Computed values

Q: What does LDA give for the silver indium fluoride Ag2InF5 in Cmcm (remark: doubtful: it includes the strain energy of another functional's geometry)?
A: The E_form is -1.83 eV/atom.

Task: estimate the r2SCAN+SOC result for Ag2ZnAlTe4 in Ama2 (remark: doubtful: it includes the strain energy of another functional's geometry).
Answer: E_form -0.32 eV/atom

Task: estimate the MACE-MPA-0 (machine-learned potential) result for the cadmium mercury zinc telluride Cd3Hg2ZnTe6 in Cm.
Answer: E_form -0.38 eV/atom

Q: What does r2SCAN+D3(BJ) give for HfSn2Se3S3 in R3?
A: The E_form is -0.85 eV/atom.

Q: What does HSE06 give for Sc3CoIn3Ge2 in P-62m?
A: The E_form is -0.50 eV/atom.

Q: What does HSE06 give for the Pt-Cu-Al compound Pt3CuAl2 in P3m1?
A: The E_form is -0.62 eV/atom.

Task: estimate the PET-OMAD-S (machine-learned potential) result for the vanadium germanide V3Ge in Cmcm.
Answer: E_form -0.32 eV/atom
As measured, V3Ge (cubic, Pm-3n) has a formation enthalpy of -141.2 kJ/mol (298 K).

Task: estimate the PET-OMat-S+D3(BJ) (machine-learned potential) result for HfSnS2Se2 in P-3m1.
Answer: E_form -0.98 eV/atom